First-principles data

| Compound | Space group | System | Theory | Remark | Result |
|---|---|---|---|---|---|
| F atom elimination upon electron attachment to isolated CF₂BrCF₂Br yielding CF₂BrCFBr⁻ as fragments held weakly together | - | parent molecule: 1,2-dibromotetrafluoroethane | PBE0-D3(BJ)//ωB97X-D3(BJ) | not checked against measurements | thermodynamic threshold energy at 0 K 1.98 eV |
| S–Hf pair (neutral atoms, isolated) | - | lowest electronic state found, head-on collision, vs. center-of-mass energy | scalar-relativistic LDA | not checked against measurements | distance of closest approach at 1000 eV 0.574 angstrom; distance of closest approach at 3000 eV 0.4059 angstrom |
| methylated amorphous SiO2 (a model of SiOCH), with 2.8 Si-CH3 and 1.4 OH per nm² | - | RuO4 adsorbed on a full inhibitor layer of (dimethylamino)trimethylsilane (bound by SiMe3(NMe2) + H* → SiC3H9* + C2H7N; 0.7 per nm²), 1.45 nm² cell | transition-state theory on optB88-vdW//r²SCAN+rVV10 | not checked against measurements; one patch of a glass that a learned potential made; the slab may have a lower form; with estimated vibrations | Arrhenius activation energy E_a,des for desorption of the intact molecule, T = 250 °C 0.58 eV; log10[k_des,mol (s⁻¹)] at 150 °C 8.4; log10[k_des,mol (s⁻¹)] at 250 °C 9.8; log10[k_des,mol (s⁻¹)] at 350 °C 10.7 |
| H₂O/α-Al₂O₃(0001) adsorption system, fluorinated surface with 15.3 bridging fluorine atoms/nm² | - | 0.73 intact molecules per nm² | RPA@PBEsol//r²SCAN+rVV10 | not checked against measurements | adsorbate binding energy E_b (more negative = stronger binding) -0.09 eV |
| gaseous YCp2(CF3) | - | - | PBE0-D3(BJ) | - | dipole moment 2.95 D; energy of the highest occupied molecular orbital -6.94 eV; calculated E_gap (HOMO-LUMO) 5.57 eV; zero-point vibrational energy 471.4 kJ mol⁻¹; S°_298 517 J/(mol K); harmonic ν̃ of the most intense IR band 802 cm^-1 |
| p(2×2)-O/Ir(111) (0.25 ML, fcc hollow) | - | C atom (bonded to H and 2 C, and to Ir of the surface; one of 4 alike) of intact adsorbed aniline, 0.98 nm⁻² coverage | RPBE ΔSCF on r²SCAN+rVV10 geometries | its lab check passed, but had no case like this; a bond of the surface opens | C 1s binding energy (referenced to the Fermi level, calibrated to one measured line) 284.38 eV |
| amorphous In-Ga oxide (In:Ga = 1:2) | - | Ga atom (bonded to 6 O at 1.87 to 2.13 Å), defect-free, quenched sample 2 | r²SCAN with semicore states | such values missed their lab check; a learned potential made the glass | ⁷¹Ga quadrupolar coupling constant C_Q -26.2 MHz |
| Si0.5Ge0.5(100)-(2×1), with one H on each dimer atom | - | surface Si atom (bonded to H, Si and Ge, and to Br of the adsorbate; level with the adsorbate-free surface's top heavy atom) beside reacted Br2 (split into Br (on Ge) and Br (on Si)), coverage 0.82 per nm² | r²SCAN+rVV10 | one random arrangement of the alloy; other products may be lower | interatomic distance between bonded Si and H atoms 1.49 angstrom; Si–Si bond length 2.36 angstrom; interatomic distance between bonded Si and Ge atoms 2.40 angstrom; distance from surface Si to the bonded Br atom of the adsorbate 2.24 angstrom |
| trigonal Ni₂Al₃ | P-3m1, No. 164 | native nickel interstitial (Niᵢ) | PBEsol + dilute-defect thermodynamics | not checked against measurements | E_f,eff (low T, stoichiometric composition) 0.57 eV |
| In_Sn defect in a free-standing 1T-SnS₂ monolayer | - | - | HSE | the defect holds the carrier little better than the perfect sheet does; the same atoms are lower as another defect; such values missed their lab check | ε(+2/+1) − E_v -0.21 eV; E_c − ε(+2/+1) 2.73 eV; (+2/+1) transition level referenced to vacuum -7.65 eV |
| ZnO (space group P63mc) doped with 2.6×10²¹ cm⁻³ Sb (6.25% of the Zn sublattice) | - | periodic array of neutral dopants, at the undoped r2SCAN lattice, site symmetry 1, no spin-orbit coupling | r²SCAN | the same calculation in HSE06 missed its lab check; another form is close in energy, and other methods may prefer it | calculated doping-induced band gap change between the host-like band edges 0.691 eV |
| RuAl(110) (clean surface) | - | S atom (in F3S; bonded to 3 F, and to Ru of the surface) of reacted SF6 (split into F3S (on Ru), 2 × F (on Al and Ru) and F (on Al)), 1.00 nm⁻² coverage | r²SCAN on r²SCAN+rVV10 geometries | other products may be lower | net Bader charge of the sulfur atom in the ground state 1.90 e; Bader charge of S with the core hole (hole charge included) 1.22 e; increase in the adsorbate's Bader electron population with the core hole (an overestimate of the charge transfer) 1.09 |
| cubic HfN | Fm-3m, No. 225 | hafnium-site lithium (Li_Hf) | optB86b-vdW on r²SCAN geometries | not checked against measurements | solution energy of Li relative to bulk Li and bulk Hf 0.48 eV |
| bare Mo(110) slab | - | reaction C4H10N* → C4H8 + NH2* at a full inhibitor layer of butylamine (bound by BuNH2 → C4H10N* + ½ H2; 5.9 per nm²), in-plane cell area 1.54 nm² | transition-state theory on r²SCAN+rVV10 | this method missed its lab check on layers' densities and losses; a lower path may exist; with estimated vibrations | forward Arrhenius parameter lg(A/s⁻¹) at 250 °C 14.0; log10[k₊ (s⁻¹)] for the forward reaction at 250 °C -0.8 |
| gas-phase dissociative electron attachment e⁻ + ZnEt(OH) → ZnEt⁻ + OH | - | - | ωB97M-V//ωB97X-D3(BJ) | not checked against measurements | thermodynamic threshold energy at 0 K 3.54 eV |
| monoclinic InGaZnO₄ | P2/m, No. 10 | silicon–oxygen defect pair (Si_Ga–Oᵢ), Ga and Zn ordered in rows, charge 0, spin 1/2, about C1 symmetry, nucleus: Zn with 5 O at 2.00 to 2.28 Å, 2.36 Å from the atom with the most spin | r²SCAN on HSE06 geometries | this charge is never the stable one; the isotropic part lacks core polarization | ⁶⁷Zn isotropic hyperfine interaction A_iso -9.53 MHz; Zn-67 anisotropic HFCC A_dip (A∥ = A_iso + 2A_dip) 1.98 MHz |
| orthorhombic TiSi | Pnma, No. 62 | interstitial hydrogen (Hᵢ) diffusion | r²SCAN | not checked against measurements | migration energy for three-dimensional diffusion excluding zero-point energy 0.85 eV; ZPE-corrected migration barrier for 3D diffusion 0.87 eV |
| gas-phase reaction Ru(C2H5)Cp(CO) + HOSiH2OSiH2OH → RuH(OSiH2OSiH2OH)(C2H5)Cp(CO) | - | second reactant: a molecular model of a pair of neighbouring silanols; surface modeled: silica | ωB97M-V//ωB97X-D3(BJ) | not checked against measurements; a proton relay through the neighboring OH wasn't searched, and can be far lower | enthalpy of the singlet transition state relative to the separated reactants at 298 K 72.1 kJ mol⁻¹ |
| cubic perovskite SrTiO₃ | - | strontium-site sodium (Na_Sr) | r²SCAN | - | Q_Bader(Na), q = +1 0.89 e; Q_Bader(Na), q = -1 0.90 e |
| bare Cu(111) slab | - | reaction C5H7O2* + H2O → Hacac + OH* at a full inhibitor layer of acetylacetone (enol) (bound by Hacac → C5H7O2* + ½ H2; 2.7 per nm²), in-plane cell area 1.48 nm² | optB88-vdW//r²SCAN+rVV10 | r2SCAN+rVV10 missed its lab check on layers' densities and losses; from a constrained structure, not a true saddle | E_TS relative to the separated reactants -0.05 eV |
| iridium cluster containing 6 atoms, supported on cobalt(0001) | - | most favorable stacked or standing-up configuration | RPBE | - | shortest intracluster Ir–Ir distance 2.50 angstrom; d_min(Co_surf) 2.41 angstrom; sum of the Bader charges of the cluster atoms -1.26 e; m_s of the cluster (Hirshfeld, net) 4.2 μB; adhesion energy of the cluster to the support, without cluster relaxation energy (positive = attractive) 12.55 eV |
| gaseous AlH3(CO)⁺ | - | doublet, in loosely held pieces, cation of: carbonyltrihydridoaluminium | ωB97X-D3(BJ) | - | charge on the Al atom from Hirshfeld population analysis (HPA) 0.62 e; algebraically smallest Hirshfeld charge of an individual hydrogen atom -0.08 e; maximum Hirshfeld atomic charge q_max(H) 0.09 e; Hirshfeld spin density on Al 0.77; minimum Hirshfeld atomic spin population ρ_s(H) 0.02; maximum Hirshfeld net spin (α − β) at any one hydrogen centre 0.09 |
| thermal ALD of Ru on Ru(10-15) from Ru(acac)2(CO)2, then H2O | - | doses: 10 Pa for 2 s then 100 Pa for 10 s, with 5 s purges, acac: acetylacetonate | a mean-field microkinetic model on optB88-vdW//rev-vdW-DF2 (worse than guessing on published processes) | this model missed its lab check; every site acts as a step edge in the model; the precursor already loosens a ligand as it lands; the model has no sink for the precursor's carbon, so any that stays limits growth | lowest deposition temperature within the ALD window, scanned from 50 to 400 °C 225 °C |
| the reaction cyclo[CH(Si)CHCHCHCH]* → (Cp)* + Si* on Si-terminated C54-TiSi2(111) | - | - | optB88-vdW//rev-vdW-DF2 | the same calculation in rev-vdW-DF2 missed its lab check; the surface itself rearranges | forward activation barrier from the adsorbed reactant 0.23 eV |